First-principles data

The (110) surface plane of V-Mo compound VMo [Fd-3m] (17.2 Å film) was studied in v2-sregTM, where its work function equals 4.79 eV.